Simulation summary

[Stillinger-Weber (force field)] CdHg4Se4Te (#119): lowest optical phonon at the zone centre (negative if imaginary) = 34.83 cm⁻¹
[PET-OMat-S (machine-learned potential)] CuHg2InSe4 (I-42m): lowest optical phonon at the zone centre (negative if imaginary) = 28.31 cm⁻¹
[DFT-PBEsol] Ga3Al2Bi3Sb2 (#5): lowest optical phonon at the zone centre (negative if imaginary) = 48.89 cm⁻¹
[PET-MAD-S 1.6 (machine-learned potential)] cuprous sulfide (#224): lowest optical phonon at the zone centre (negative if imaginary) = -45.75 cm⁻¹
[DFT-PBEsol] SnSi2Ge3 (#156): lowest optical phonon at the zone centre (negative if imaginary) = 33.65 cm⁻¹
[SevenNet-l3i5 (machine-learned potential)] VB2 (P63/mmc): lowest optical phonon at the zone centre (negative if imaginary) = 111.3 cm⁻¹
[DFT-PBEsol] WRu2Ir (#40): lowest optical phonon at the zone centre (negative if imaginary) = 106.8 cm⁻¹, electron-phonon coupling constant λ = 0.388, electrons' mean free path at 300 K = 7.748 nm
[hybrid DFT (HSE06)] SrW2Si2C (#123): lowest optical phonon at the zone centre (negative if imaginary) = 129.4 cm⁻¹